First-principles data

Q: What does DFT (LDA) give for Zr10Si7 (P-31m)?
A: The density of states within about 0.4 eV of the Fermi energy is 0.609 states/eV per atom.

Task: estimate the DFT-PBEsol result for tetragonal Y2Co4Si3P (P4mm).
Answer: density of states within about 0.4 eV of the Fermi energy 0.644 states/eV per atom, degree of spin polarisation around E_F 6.68 % and largest on-site spin moment 0.278 μB

Task: estimate the r2SCAN+SOC result for a neutral Hf-on-Sc antisite in ScHfZr6 (Amm2) (32-atom cell).
Answer: density of states within about 0.4 eV of the Fermi energy 0.875 states/eV per atom

Task: estimate the r2SCAN+rVV10 result for a neutral selenium antisite on the palladium site (site 2 of 2) in monoclinic PtPd3Se8 (C2/m) (36 atoms/cell).
Answer: density of states within about 0.4 eV of the Fermi energy 0.331 states/eV per atom

Q: What does vdW-DF3-opt2 give for nickel replacing arsenic in orthorhombic Y4AsTe3 (Cmmm) (1/4 substitution)?
A: The density of states within about 0.4 eV of the Fermi energy is 0.472 states/eV per atom.

Q: What does r2SCAN+SOC give for a neutral Au vacancy (next to 7 Au, 1 Ba and 6 Pd) in BaPd5Au7 (C2) (26-atom cell)?
A: The density of states within about 0.4 eV of the Fermi energy is 0.504 states/eV per atom.

Q: What does rev-vdW-DF2 give for Pb substituting for Pt in Ca2PtNiN (P4/mmm) (1 in 6)?
A: The density of states within about 0.4 eV of the Fermi energy is 0.480 states/eV per atom.

Q: What does rMGGAC give for monoclinic SrHg2InSb (C2/m)?
A: The density of states within about 0.4 eV of the Fermi energy is 0.240 states/eV per atom.